Calculated properties

[DFT-r2SCAN] Zn3MnVN4 (P2): mean atomic volume = 11.4 Å³ per atom
[DFT-r2SCAN] Ca2Cu2O5 (Pna21): calculated Eg^dir = 1.35 eV